hexagonal Ti12In2GaSn (space group #187) | GGA-PBE (remark: doubtful: it includes the strain energy of another functional's geometry) | energy of mixing from Ti6InGa and Ti6InSn in the P-6m2 structure: -1.093 meV/atom